DFT results

With r²SCAN, we obtain for tetragonal AlPdLaSi2 (I-4m2) a plasma frequency of 2.56 eV, a Fermi-surface rms average of v_F of 4.29 ×10⁵ m/s, a ρλ of 35.2 ×10⁻¹⁶ Ω m², a minimum plasma frequency of 2.34 eV, a maximum plasma frequency of 2.66 eV and a ρλ product along the best axis of 33.6 ×10⁻¹⁶ Ω m². With r²SCAN, we obtain for orthorhombic CoNi2Se2 (Ibam) a plasma frequency of 2.23 eV, a Fermi-surface rms average of v_F of 2.76 ×10⁵ m/s, a ρλ of 29.5 ×10⁻¹⁶ Ω m², a minimum plasma frequency of 1.06 eV, a maximum plasma frequency of 2.71 eV and a ρλ product along the best axis of 20.8 ×10⁻¹⁶ Ω m². Calculations on tetragonal Y2OS (P4/nmm) with r²SCAN yield a plasma frequency of 1.46 eV, a Fermi-surface rms average of v_F of 3.40 ×10⁵ m/s, a ρλ of 88.6 ×10⁻¹⁶ Ω m², a minimum plasma frequency of 1.17 eV, a maximum plasma frequency of 1.90 eV and a ρλ product along the best axis of 52.2 ×10⁻¹⁶ Ω m². With r²SCAN, we obtain for rhombohedral AlNi4Mg3La16 (R3m) a plasma frequency of 1.31 eV, a Fermi-surface rms average of v_F of 1.37 ×10⁵ m/s, a ρλ of 42.8 ×10⁻¹⁶ Ω m², a minimum plasma frequency of 1.28 eV, a maximum plasma frequency of 1.33 eV and a ρλ product along the best axis of 41.6 ×10⁻¹⁶ Ω m². With r²SCAN, we obtain for orthorhombic Ac3LaN4 (Cmmm) a plasma frequency of 0.33 eV, a Fermi-surface rms average of v_F of 2.04 ×10⁵ m/s, a minimum plasma frequency of 0.32 eV, a maximum plasma frequency of 0.34 eV and a ρλ product along the best axis of 966 ×10⁻¹⁶ Ω m². Calculations on rhombohedral VTi3S6 (R-3) with r²SCAN yield a plasma frequency of 1.80 eV, a Fermi-surface rms average of v_F of 2.26 ×10⁵ m/s, a ρλ of 36.6 ×10⁻¹⁶ Ω m², a minimum plasma frequency of 0.95 eV, a maximum plasma frequency of 2.10 eV and a ρλ product along the best axis of 27.6 ×10⁻¹⁶ Ω m². Calculations on AgZnAl2 (P2/m) with r²SCAN yield a plasma frequency of 8.67 eV, a Fermi-surface rms average of v_F of 12.5 ×10⁵ m/s, a ρλ of 8.49 ×10⁻¹⁶ Ω m², a minimum plasma frequency of 7.26 eV, a maximum plasma frequency of 9.31 eV and a ρλ product along the best axis of 7.52 ×10⁻¹⁶ Ω m². With r²SCAN, we obtain for monoclinic Sn2AuCuSc2 (Pm) a plasma frequency of 0.87 eV, a Fermi-surface rms average of v_F of 2.41 ×10⁵ m/s, a ρλ of 170 ×10⁻¹⁶ Ω m², a minimum plasma frequency of 0.77 eV, a maximum plasma frequency of 0.98 eV and a ρλ product along the best axis of 144 ×10⁻¹⁶ Ω m². Calculations on hexagonal Zn3AuRh2Zr3 (P-62m) with r²SCAN yield a plasma frequency of 3.06 eV, a Fermi-surface rms average of v_F of 3.09 ×10⁵ m/s, a ρλ of 18.5 ×10⁻¹⁶ Ω m², a minimum plasma frequency of 2.66 eV, a maximum plasma frequency of 3.74 eV and a ρλ product along the best axis of 13.3 ×10⁻¹⁶ Ω m². Calculations on monoclinic Pt5NiSe12 (C2/m) with r2SCAN+rVV10 yield a plasma frequency of 0.69 eV, a Fermi-surface rms average of v_F of 1.93 ×10⁵ m/s, a ρλ of 223 ×10⁻¹⁶ Ω m², a minimum plasma frequency of 0.59 eV, a maximum plasma frequency of 0.82 eV and a ρλ product along the best axis of 163 ×10⁻¹⁶ Ω m². With r²SCAN, we obtain for NbPdSi (Pnma) a plasma frequency of 2.77 eV, a Fermi-surface rms average of v_F of 2.79 ×10⁵ m/s, a ρλ of 19.2 ×10⁻¹⁶ Ω m², a minimum plasma frequency of 2.61 eV, a maximum plasma frequency of 2.93 eV and a ρλ product along the best axis of 17.3 ×10⁻¹⁶ Ω m². Calculations on hexagonal Zr6Hf2Mg (P-6m2) with r²SCAN yield a plasma frequency of 3.21 eV, a Fermi-surface rms average of v_F of 3.07 ×10⁵ m/s, a ρλ of 16.6 ×10⁻¹⁶ Ω m², a minimum plasma frequency of 1.78 eV, a maximum plasma frequency of 3.73 eV and a ρλ product along the best axis of 12.8 ×10⁻¹⁶ Ω m².